Computed values

bare GaN (10-10) slab subjected to +3.0% in-plane strain, neutral Si atom on Ga's site, 1.40 nm² surface cell
functional: RPBE//r²SCAN+rVV10
remark: r2SCAN+rVV10 missed its lab check; may include the trapping of the dopant's carrier
surface segregation energy from the 6th atomic layer, negative if favorable: 0.09 eV
ΔE_seg(L6→L2), negative for favourable segregation: -0.74 eV
segregation energy from the 6th to the 3rd atomic layer, negative if favorable: 0.06 eV
fourth-layer segregation energy, referenced to the sixth layer, negative if favourable: -0.19 eV

bare GaN (10-10) slab subjected to −3.0% in-plane strain, neutral O atom on N's site, 1.24 nm² surface cell
functional: r²SCAN+rVV10
remark: this method missed its lab check; the reference has a trapped carrier, so it depends on that one's depth
surface segregation energy from the 6th atomic layer, negative if favorable: -1.91 eV
fourth-layer segregation energy, referenced to the sixth layer, negative if favourable: -0.22 eV

clean GaAs(110), neutral P atom on As's site, 1.35 nm² cell
functional: rev-vdW-DF2//r²SCAN+rVV10
remark: r2SCAN+rVV10 missed its lab check
surface segregation energy from the 6th atomic layer, negative if favorable: 0.24 eV
ΔE_seg(L6→L2), negative for favourable segregation: 0.01 eV
segregation energy from the 6th to the 3rd atomic layer, negative if favorable: 0.03 eV
fourth-layer segregation energy, referenced to the sixth layer, negative if favourable: 0.00 eV

clean AlAs (110) facet, neutral Zn atom on Al's site, 1.36 nm² surface cell
functional: RPBE//r²SCAN+rVV10
remark: r2SCAN+rVV10 missed its lab check; may include the trapping of the dopant's carrier
surface segregation energy from the 6th atomic layer, negative if favorable: -0.46 eV
ΔE_seg(L6→L2), negative for favourable segregation: 0.11 eV
segregation energy from the 6th to the 3rd atomic layer, negative if favorable: 0.01 eV
fourth-layer segregation energy, referenced to the sixth layer, negative if favourable: 0.00 eV

hydrogen-terminated Ge(110) surface, neutral As atom on Ge's site, 1.36 nm² surface cell
functional: rev-vdW-DF2//r²SCAN+rVV10
remark: r2SCAN+rVV10 missed its lab check
surface segregation energy from the 6th atomic layer, negative if favorable: 0.30 eV
ΔE_seg(L6→L2), negative for favourable segregation: 0.09 eV
segregation energy from the 6th to the 3rd atomic layer, negative if favorable: 0.03 eV
fourth-layer segregation energy, referenced to the sixth layer, negative if favourable: 0.00 eV
segregation energy from the sixth atomic layer to the top atomic layer, with that site's H gone to the gas as ½ H2 (negative if favourable): -1.10 eV

clean AlN (10-10) facet, neutral Zn atom on Al's site, 1.23 nm² surface cell
functional: RPBE//r²SCAN+rVV10
remark: r2SCAN+rVV10 missed its lab check; a carrier lies partly on the slab's underside
surface segregation energy from the 6th atomic layer, negative if favorable: -1.47 eV
ΔE_seg(L6→L2), negative for favourable segregation: -0.07 eV
segregation energy from the 6th to the 3rd atomic layer, negative if favorable: -0.42 eV
fourth-layer segregation energy, referenced to the sixth layer, negative if favourable: -0.16 eV

clean GaN (10-10) facet, neutral Sn atom on Ga's site, 1.32 nm² surface cell
functional: HSE06-D3(BJ)//r²SCAN+rVV10
remark: r2SCAN+rVV10 missed its lab check; the reference has a trapped carrier, so it depends on that one's depth
surface segregation energy from the 6th atomic layer, negative if favorable: -1.78 eV
ΔE_seg(L6→L2), negative for favourable segregation: -0.85 eV
segregation energy from the 6th to the 3rd atomic layer, negative if favorable: -0.33 eV
fourth-layer segregation energy, referenced to the sixth layer, negative if favourable: -0.29 eV

bare InP(001)(2×4) mixed-dimer surface, neutral Si atom on In's site, 2.77 nm² surface cell
functional: RPBE//r²SCAN+rVV10
remark: r2SCAN+rVV10 missed its lab check
surface segregation energy from the 6th atomic layer, negative if favorable: 0.20 eV
segregation energy from the sixth atomic layer to the second atomic layer (a fourfold site next to one cation) (negative if favourable): -0.26 eV
segregation energy from the sixth atomic layer to the second atomic layer (a fourfold site next to two cations) (negative if favourable): -0.17 eV
segregation energy from the sixth atomic layer to the second atomic layer (a threefold site next to one cation) (negative if favourable): 0.02 eV
fourth-layer segregation energy, referenced to the sixth layer, negative if favourable: -0.41 eV

chlorine-terminated Si(110) surface, neutral C atom on Si's site, 1.25 nm² surface cell
functional: rev-vdW-DF2//r²SCAN+rVV10
remark: r2SCAN+rVV10 missed its lab check; includes the strain of a crowded layer
surface segregation energy from the 6th atomic layer, negative if favorable: -0.13 eV
ΔE_seg(L6→L2), negative for favourable segregation: -0.69 eV
segregation energy from the 6th to the 3rd atomic layer, negative if favorable: -0.22 eV
fourth-layer segregation energy, referenced to the sixth layer, negative if favourable: -0.09 eV

hydrogen-terminated Si(110) surface, neutral Bi atom on Si's site, 1.25 nm² surface cell
functional: HSE06-D3(BJ)//r²SCAN+rVV10
remark: r2SCAN+rVV10 missed its lab check; its electronic state is in doubt
surface segregation energy from the 6th atomic layer, negative if favorable: 0.25 eV
ΔE_seg(L6→L2), negative for favourable segregation: 0.09 eV
segregation energy from the 6th to the 3rd atomic layer, negative if favorable: 0.03 eV
fourth-layer segregation energy, referenced to the sixth layer, negative if favourable: -0.01 eV
segregation energy from the sixth atomic layer to the top atomic layer, with that site's H gone to the gas as ½ H2 (negative if favourable): -1.44 eV

clean InP(110), neutral Zn atom on In's site, 1.47 nm² cell
functional: rev-vdW-DF2//r²SCAN+rVV10
remark: r2SCAN+rVV10 missed its lab check; may include the trapping of the dopant's carrier
surface segregation energy from the 6th atomic layer, negative if favorable: -0.01 eV
ΔE_seg(L6→L2), negative for favourable segregation: 0.18 eV
segregation energy from the 6th to the 3rd atomic layer, negative if favorable: 0.00 eV
fourth-layer segregation energy, referenced to the sixth layer, negative if favourable: -0.01 eV

clean GaN (10-10) facet, neutral Mg atom on Ga's site, 1.32 nm² surface cell
functional: r²SCAN+rVV10
remark: this method missed its lab check; a carrier lies partly on the slab's underside; may include the trapping of the dopant's carrier
surface segregation energy from the 6th atomic layer, negative if favorable: -1.19 eV
ΔE_seg(L6→L2), negative for favourable segregation: 0.03 eV
segregation energy from the 6th to the 3rd atomic layer, negative if favorable: -0.38 eV
fourth-layer segregation energy, referenced to the sixth layer, negative if favourable: -0.08 eV